Computed values

According to r²SCAN+rVV10, IrRu2O7 (#131) has a net magnetic moment of 0.00 μB per atom.
According to r²SCAN+U, gamma-Ti3O5 (#15) has a bulk modulus of 191 GPa.
According to r²SCAN+rVV10, TaCoS4 (#8) has a volume of 18.4 Å³ per atom.
At the r²SCAN+U+rVV10 level, Sc2NiSbO6 (#2) shows a net magnetic moment of 0.00 μB per atom.